Tb(SeO3)F (space group P21/m), (100) surface / band alignment (HSE06, as a correction to r2SCAN) / lowest carrier injection barrier from cubic-phase SiC calculated with HSE06 for the lowest-energy facet: 1.54 eV